Computed values

LC-ωPBE-D3(BJ)/SMD//B3LYP-D4 run on cleavage of the Si–C bond in SiF3-CH2CH2SiH3 (model cluster for SiC or SiCO) by aqueous OH⁻, extra explicit waters: 3, etchant: 1 M, mechanism: associative (remark: this method missed its lab check; no saddle was found, so a constrained structure stands in for it) finished: Gibbs energy of the first transition state relative to the separated reactants (Si-O forms and H transfer, 25 °C) = 39.0 kJ/mol
PBE0-D3(BJ)/SMD//B3LYP-D4 run on the aqueous oxidation of the Si-Si bond of SiH(SiH3)F-SiH3 (a cluster model of silicon) by H2O2 with HF, 3 further explicit waters, etchant at 1 mol/L, its parts already together, multistep oxidation (remark: this method missed its lab check; in ωB97M-V/SMD it lies below a neighboring minimum, so is no barrier from that side) finished: Gibbs energy of the first transition state relative to the separated reactants (Si-O forms and H transfer, 25 °C) = 40.4 kJ/mol